First-principles data

In5ZnSe8 in #216 by r2SCAN+rVV10 => Se 4p-band center vs. EF (occupied states) -3.95 eV
SrCa2SnO in P4/mmm by r2SCAN meta-GGA (remark: metallic, and in good metals electrons carry most of the heat) => Pugh's ratio B/G 1.21, longitudinal elastic wave velocity (vl) 5.30 km/s, shear sound velocity 3.32 km/s, average elastic wave velocity vm 3.66 km/s, T_Debye 377 K, theoretical minimum κL 0.80 W/(m·K)
FeHfP in #62 by r2SCAN meta-GGA => mean local plus induced spin moment per Fe atom 1.89 Bohr magnetons
PtMnAsO6 in #15 by r2SCAN+U => Fermi-level density of states 0.043 per eV per atom